Computed values

crystal; symmetry; system; functional; remark; result; measured
ZrFeCo4; F-43m, No. 216; Al_Fe center, substituted fraction x = 1/4; r2SCAN; -; substitution energy E_sub -0.66 eV; -
BaSrPt; P3m1; -; SevenNet-0 (machine-learned potential); -; lowest Γ-point phonon frequency excluding acoustic modes (imaginary reported as negative) 65.64 cm⁻¹; -
CdBiS2Cl; C2/m, No. 12; (110)-oriented surface, 11.3 Å thick layer; r2SCAN; -; specific surface energy 0.33 J m⁻²; -
Pt5Cu; C2/m, No. 12; (110)-oriented surface, 8.0 Å thick layer; HSEsol; -; calculated band gap 0.00 eV; -
Hf3NiGe2; Pnma; -; r2SCAN; -; average volume per atom 17.6 Å³ per atom; -
high-pressure clinoenstatite (magnesium metasilicate); -; C_O center (4-fold site), 4.17% C-doped; HSE06; -; "calculated maximum gap around the Fermi energy 3.563 eV; calculated electronic gap between occupied and empty levels 3.563 eV; total spin magnetic moment of the cell 2 μ_B; maximum local spin moment 0.964 μ_B"; undoped MgSiO3 (enstatite, Pbca): band gap = 8.8 eV (300 K, normal-incidence specular reflectance)
Ca3Al2Ge4; C2/m, No. 12; (010)-oriented surface, 8.2 Å thick layer; SOGGA; doubtful: it includes the strain energy of another functional's geometry; specific surface energy 1.06 J m⁻²; -
IrRh2Pt; R-3m; (11-20) surface, 4.1 Å film; PBEsol+DMFT; -; "largest screened d-shell local moment in the paramagnetic phase 0.316 μ_B; largest unscreened (instantaneous) d-shell local moment 1.326 μ_B; quasiparticle mass renormalization 1.219"; -
InSnBi; F-43m; Tl substituting for In, 1 in 8; PET-OMat-S (machine-learned potential); -; substitution energy E_sub -0.07 eV; -
AuIn2; Fm-3m, No. 225; vanadium-for-gold substitution, substituted fraction x = 1/8; AM05; -; "near-Fermi-level density of states (DOS, window half-width ≈ 0.4 eV) 0.422 states/eV per atom; spin polarization around the Fermi energy 4.32 %; total spin magnetic moment of the cell 2.731 μ_B; maximum local spin moment 2.507 μ_B"; -
UReB4; Cmmm, No. 65; (010)-oriented surface, 9.3 Å thick layer; MS1; -; near-Fermi-level density of states (DOS, window half-width ≈ 0.2 eV) 0.689 states/eV per atom; -
KSr2BiO5; Immm; -; HSE06; -; average volume per atom 16.9 Å³ per atom; -
MgSnF6; R-3; Bi substituting for Sn, 1 in 4; HSE06; -; "a-axis length 5.464 angstrom; lattice parameter c 13.81 angstrom; avg. dopant–NN distance (6 neighbors) 2.110 angstrom; change in cell volume per atom 2.086 %"; -
purple plague (AuAl2); Fm-3m; Ni substituting for Al, 1 in 16; HSE06; doubtful: it includes the strain energy of another functional's geometry; substitution energy E_sub 1.53 eV; -
Ca5PdAg4; P4/mmm; -; HSE06; -; near-Fermi-level density of states (DOS, window half-width ≈ 0.2 eV) 0.524 states/eV per atom; -
NbPtSi; Pnma; (010) surface, 5.7 Å film; r²SCAN+SOC; doubtful: it includes the strain energy of another functional's geometry; specific surface energy 2.44 J m⁻²; -
HfCo4As2; P42/mnm; -; PBEsol; -; "C13 149.0 GPa; C33 352.4 GPa; C44 100.2 GPa; maximum local spin moment 0.568 μ_B; Voigt-Reuss-Hill Poisson ratio ν_VRH 0.316; vL (polycrystal) 5.536 km/s"; -
Ca3Ni2Sn4; C2/m, No. 12; Ga_Sn center (9-fold site), substituted fraction x = 1/16; r2SCAN; -; "a-axis length 11.17 angstrom; lattice parameter b 4.542 angstrom; lattice parameter c 8.662 angstrom; ⟨dNN⟩ at the dopant site 2.315 angstrom; change in cell volume per atom -1.074 %"; -
FrCs3CuBr3; Amm2, No. 38; -; PBEsol; -; "mass per unit volume 4.066 g cm⁻³; average distance from each atom to its closest neighbor 3.597 angstrom; a-axis length 5.095 angstrom; lattice parameter b 14.48 angstrom; lattice parameter c 10.24 angstrom; mean bond length at the Fr site for 6-fold coordination 3.635 angstrom"; -
CrIrCo2; Cmcm, No. 63; (001)-oriented surface, 4.0 Å thick layer; HSE06; doubtful; workfunction 4.68 eV; -
Ba2Sn3S8; C2/m, No. 12; Se_S center (site 2 of 3), substituted fraction x = 1/16; r2SCAN; -; substitution energy E_sub 0.17 eV; -
Zr2Sn; P4/nmm; (100) surface, 6.1 Å film; PBEsol; -; near-Fermi-level density of states (DOS, window half-width ≈ 0.2 eV) 1.438 states/eV per atom; -
TiPd2; -; thin film exposing the (001) face, thickness ≈ 9 Å, Au substituted for the outermost Pd; vdW-DF3-opt2; -; near-Fermi-level density of states (DOS, window half-width ≈ 0.2 eV) 0.968 states/eV per atom; -
In3Se4; R-3m, No. 166; -; optB86b-vdW; -; near-Fermi-level density of states (DOS, window half-width ≈ 0.4 eV) 0.208 states/eV per atom; -